{"formula": "Cu3RhY2", "sg": "Fmmm", "xc": "DFT-r2SCAN", "g(EF) [per eV per atom]": 0.58}
{"formula": "Zn2Au3Mn", "sg": "P4/mmm", "xc": "r²SCAN+SOC", "magnetocrystalline anisotropy K [MJ/m³]": -1.91, "E_MCA [meV per magnetic atom]": -1.1, "spin-only magnetisation [T]": 0.54}
{"formula": "Y5Co2Pt", "sg": "I4/mcm", "xc": "DFT-r2SCAN", "g(EF) [per eV per atom]": 0.80}
{"formula": "Sn2Ba3Ge2", "sg": "Immm", "xc": "DFT-r2SCAN", "heat of formation [eV atom⁻¹]": -0.68}
{"formula": "C12H11Cl2HgNOS", "sg": "P-1", "xc": "r²SCAN+rVV10", "N 2p electron count per atom (filled states)": 2.4, "DOS-weighted average of E − E_VBM over occupied N 2p states [eV]": -6.74, "H 1s electron count per atom (filled states)": 0.7, "DOS-weighted average of E − E_VBM over occupied H 1s states [eV]": -5.82, "Hg 5d electron count per atom (filled states)": 9.9, "DOS-weighted average of E − E_VBM over occupied Hg 5d states [eV]": -6.05}
{"formula": "BiTlBa", "sg": "P3m1", "xc": "r²SCAN+rVV10", "electron effective mass for density of states calculations [m_e]": 1.3, "electron effective density of states (Nc) at 300 K [per cm³]": 3.5e+19, "energy offset of the second conduction band from the first [eV]": 0.60, "effective hole mass [m_e]": 0.36, "density-of-states mass md* for holes [m_e]": 1.7, "effective density of states in the valence band at 300 K [per cm³]": 5.3e+19}
{"formula": "GaNi3Ca3", "sg": "Cmcm", "xc": "DFT-r2SCAN", "L* value": 78, "CIE a*": 2, "CIELAB b*": 1, "C* value in CIELAB color space": 2}
{"formula": "Sr2LiNTe", "sg": "P4/mmm", "xc": "DFT-r2SCAN", "effective mass of electrons [m_e]": 0.29}
{"formula": "AlAgMg2", "sg": "Cmcm", "xc": "DFT-r2SCAN", "remark": "elastically unstable", "stiffness coefficient c11 [GPa]": 112, "stiffness coefficient c12 [GPa]": 39.8, "stiffness coefficient c13 [GPa]": 34.8, "stiffness coefficient c22 [GPa]": 129, "stiffness coefficient c23 [GPa]": 27.7, "stiffness coefficient c33 [GPa]": 131}
{"formula": "MgZn2Al3", "sg": "Immm", "xc": "DFT-r2SCAN", "Vzz at the Mg nucleus [×10²¹ V/m²]": -0.21, "asymmetry parameter of the electric field gradient at Mg": 0.99, "magnitude of CQ(Mg) [MHz]": 1.03, "highest Mg NQR frequency [MHz]": 0.274}
{"formula": "LuCs3As2S8", "sg": "P-1", "xc": "r²SCAN+rVV10", "avg. Bader charge (Cs) [e]": 0.83, "avg. Bader charge (Lu) [e]": 2.02, "avg. Bader charge (As) [e]": 1.20, "avg. Bader charge (S) [e]": -0.86}
{"formula": "Hg3TaSe2F6", "sg": "C2/m", "xc": "r²SCAN+rVV10 shifted to the HSE06 gap", "refractive index at 589 nm in a direction 17° from the a axis": 2.07, "589 nm refractive index along an indicatrix axis inclined at 29° to b": 2.40, "refractive index n for 589 nm light polarised at 41° to the c axis": 2.46}
{"formula": "Bi2MgSrRb2", "sg": "Pmc21", "xc": "r²SCAN+rVV10", "energy above the convex hull [meV per atom]": 18, "energy of cohesion [eV atom⁻¹]": 2.48, "theoretical density [g/cm³]": 5.26, "spin-orbit-corrected formation energy per atom [eV atom⁻¹]": -0.713}
{"formula": "PtNi2", "sg": "C2/m", "xc": "DFT-HSE06", "calculated band gap [eV]": 0.00}
{"formula": "Ba(AsF6)2", "sg": "P-1", "xc": "r²SCAN+rVV10", "avg. Bader charge (Ba) [e]": 1.80, "avg. Bader charge (As) [e]": 3.26, "avg. Bader charge (F) [e]": -0.69}
{"formula": "VAu8", "sg": "I4/mmm", "xc": "DFT-r2SCAN", "mean atomic volume [Å^3/atom]": 17.4}
{"formula": "Ta2GaSb3", "sg": "P-4m2", "xc": "DFT-r2SCAN", "Drude plasma frequency [eV]": 2.01, "rms Fermi velocity ⟨v_F²⟩^(1/2) [×10⁵ m/s]": 3.20, "product of electrical resistivity ρ and carrier mean free path λ [×10⁻¹⁶ Ω m²]": 44.2, "lowest Drude plasma frequency [eV]": 1.75, "maximum Drude plasma frequency [eV]": 2.13, "ρλ along the most favorable axis [×10⁻¹⁶ Ω m²]": 37.8}
{"formula": "Sr2CdB2O6", "sg": "C2/m", "xc": "DFT-r2SCAN", "hole mass along the b-axis [m_e]": 0.70, "hole effective mass at 8° from the c* axis [m_e]": 6.1, "mh* (8° from a) [m_e]": 18}
{"formula": "Zn2Pt3Sc", "sg": "P4/mmm", "xc": "DFT-r2SCAN", "ρλ along the worst axis [×10⁻¹⁶ Ω m²]": 16.5}
{"formula": "MnHf4N5", "sg": "I4/m", "xc": "DFT-r2SCAN", "bulk elastic modulus [GPa]": 260}
{"formula": "IrRhMoNb", "sg": "Pmmm", "xc": "DFT-r2SCAN", "unscreened Drude plasma frequency ħω_p [eV]": 7.65, "lowest plasmon energy ħω_pl [eV]": 12.65, "percentage of solar radiation absorbed by an opaque slab [%]": 34, "visible light transmission (VLT) through a 10 nm film [%]": 11, "hyperbolic bandwidth [eV]": 0.00, "average interband dielectric loss factor ε″ over the 800–2500 nm band": 25}
{"formula": "Gd4Na5Si4O16F", "sg": "I-4", "xc": "DFT-r2SCAN", "antiferromagnetic ordering temperature [K]": 0.67, "molecular-field ordering temperature [K]": 2.5, "paramagnetic Curie–Weiss temperature [K]": -1.8, "magnon band width [meV]": 0.21, "speed of the fastest magnons [km s⁻¹]": 0.045, "minimum magnon velocity v_min [km s⁻¹]": 0.02}
{"formula": "ScCuTlCl6", "sg": "C2", "xc": "r²SCAN+U+rVV10", "Vzz at the Sc nucleus [×10²¹ V/m²]": -1.80, "asymmetry parameter of the electric field gradient at Sc": 0.62, "magnitude of CQ(Sc) [MHz]": 9.57, "highest Sc NQR frequency [MHz]": 1.97}
{"formula": "InZr", "sg": "I41/amd", "xc": "DFT-r2SCAN", "L* value": 75, "CIE a*": 4, "CIELAB b*": 0.00, "C* value in CIELAB color space": 4}
{"formula": "Na3H5S4O16", "sg": "P1", "xc": "DFT-HSE06", "calculated band gap [eV]": 7.77}
{"formula": "Y2H4S", "sg": "R-3m", "xc": "r²SCAN shifted to the HSE06 gap", "no(589 nm)": 3.17, "refractive index nc at 589 nm": 2.60}
{"formula": "KZn(HSO4)(SO4)·2H2O", "sg": "P1", "xc": "DFT-r2SCAN", "avg. Bader charge (K) [e]": 0.91, "avg. Bader charge (Zn) [e]": 1.48, "avg. Bader charge (H) [e]": 0.65, "avg. Bader charge (S) [e]": 4.07, "avg. Bader charge (O) [e]": -1.38}
{"formula": "SrIr12B6", "sg": "R-3m", "xc": "DFT-r2SCAN", "mean Bader atomic volume of strontium [Å³]": 17.1, "mean Bader atomic volume of iridium [Å³]": 15.9, "mean Bader atomic volume of boron [Å³]": 6.6}
{"formula": "NpMn2Li3S6", "sg": "C2/m", "xc": "DFT-r2SCAN", "shortest Mn–S distance [angstrom]": 2.50, "shortest Li–S distance [angstrom]": 2.56, "shortest Np–S distance [angstrom]": 2.66}
{"formula": "MnSr2Te2F2", "sg": "P-4m2", "xc": "DFT-HSE06", "calculated band gap [eV]": 2.60}
{"formula": "Pt3MnO8", "sg": "R-3m", "xc": "r²SCAN+rVV10", "in-plane electron effective mass m*ab [m_e]": 2.7, "me* along c [m_e]": 2.8}
{"formula": "Pt6ZrSc", "sg": "P4/mmm", "xc": "DFT-r2SCAN", "heat of formation [eV atom⁻¹]": -1.13}